First-principles data

r2SCAN+rVV10 run on Ge4SeTe3 (Pmc21), -1.5% biaxial strain in the (001) plane finished: strain energy = 4.989 meV/atom, mean biaxial stress (tension positive) = -1.846 GPa
SCAN run on ordered Ge0.5Si0.5O2 (P-421m, No. 113), biaxially strained by +1.6% in the (001) plane finished: strain energy = 5.605 meV/atom, mean biaxial stress (tension positive) = 6.964 GPa
GFN1-xTB (tight binding) run on SiN2 (Pa-3), -2.4% biaxial strain in the (001) plane finished: strain energy = 22.18 meV/atom, mean biaxial stress (tension positive) = -20.30 GPa
SevenNet-0 (machine-learned potential) run on Mg2Y3Sn (P-3m1), +2.4% biaxial strain in the (0001) plane finished: strain energy = 7.397 meV/atom, mean biaxial stress (tension positive) = 1.785 GPa